Computed values

ωB97X-D3(BJ) predicts that the TS for the homogeneous vapor-phase exchange of ligands that converts Nb(CH3)3Cl2 and BH3 into NbH(CH3)2Cl2 and BH2CH3 (singlet pathway) has a B-C distance (forming bond) of 2.50 Å and a B-C Mayer bond order (forming bond) of 0.13.